Simulation summary

SiGe:Mn (F-43m, N_Mn = 7.3×10²⁰ cm⁻³, 3.12% of Si sites) (chemically ordered alloy, periodic neutral impurities, r2SCAN lattice of the undoped host, spin-orbit coupling neglected) was studied in r²SCAN (remark: not checked against measurements; its carriers are neither clearly free nor bound; the valence band edge is ill-defined), where its mean energy of the lowest minority-spin Mn d level in the conduction band above the valence band edge equals 1.59 eV, its low-energy edge of the first minority-spin manganese d level in the conduction band, referenced to the valence band top equals 1.13 eV, its upper edge of the lowest minority-spin Mn d band in the conduction band, above the VBM equals 2.27 eV, its occupation of the lowest Mn d level in the conduction band in the minority-spin channel equals 0.0 % and its PDOS weight on Mn of the lowest minority-spin Mn-d conduction-band level equals 48 %.